DFT results

When Mg4In7Sn [P-1] is calculated with DFT-r2SCAN, the electronic DOS at the Fermi energy is 0.38 per eV per atom.
We ran r2SCAN+rVV10 on Bi2MnTe4 [C2/m] and found that its magnitude of the Mn spin magnetic moment with spin-orbit coupling is 4.39 μ_B.
When Cs6Au3H2Br [C2/m] is calculated with r2SCAN+rVV10, the ⟨V_Bader⟩(Cs) is 41.3 Å³, the ⟨V_Bader⟩(Au) is 49.6 Å³, the ⟨V_Bader⟩(H) is 23.6 Å³ and the ⟨V_Bader⟩(Br) is 45.1 Å³.
When VNiCuZn [P4mm] is calculated with DFT-r2SCAN, the imaginary part of the interband dielectric function at 0.5 eV is 72, the imaginary part of the interband dielectric function at 0.75 eV is 52, the imaginary part of the interband dielectric function at 1 eV is 44, the imaginary part of the interband dielectric function at 1.25 eV is 35, the imaginary part of the interband dielectric function at 1.5 eV is 27 and the imaginary part of the interband dielectric function at 2 eV is 20.
When MnPdAuAl [F-43m] is calculated with DFT-r2SCAN, the shortest Mn–Au bond length is 2.71 angstrom, the shortest Mn–Pd bond length is 2.71 angstrom and the shortest Pd–Al bond length is 2.71 angstrom.
When AsP3 [Cm] is calculated with r2SCAN+rVV10, the P–P nearest-neighbor distance is 2.24 angstrom and the shortest As–P bond length is 2.36 angstrom.
When Ca3RhPd [Fmmm] is calculated with DFT-r2SCAN, the N_3d(EF) of Ca in states/(eV·Ca atom) is 0.29, the N_4d(EF) of Rh in states/(eV·Rh atom) is 0.22 and the N_4d(EF) of Pd in states/(eV·Pd atom) is 0.11.
When Li2HgZrF8 [I-4] is calculated with DFT-r2SCAN, the valence-band hole effective mass within the ab plane is 16 m₀ and the hole effective mass along c is 41 m₀.
We ran DFT-r2SCAN on CaPdAlGe2 [I-4m2] and found that its L* is 73, its CIE 1976 a* coordinate is 1, its CIE b* is -4 and its CIELAB chroma C* is 4.
When GdCo9Si2 [I41/amd] is calculated with DFT-r2SCAN, the heat of formation is -0.21 eV atom⁻¹.
When Zr2Pd3Au [P4mm] is calculated with DFT-r2SCAN, the imaginary part of the interband dielectric function at 3 eV is 15 and the imaginary part of the interband dielectric function at 5 eV is 12.
When CsIn3 [I-4m2] is calculated with DFT-r2SCAN, the heat of formation is -0.28 eV atom⁻¹.